Computed values

Crystal, Space group, Functional, Density of states within about 0.2 eV of the Fermi level [states/eV per atom]
PdAuZn2Ge2 (palladium gold zinc germanide), R3m, GGA-PBE, 0.330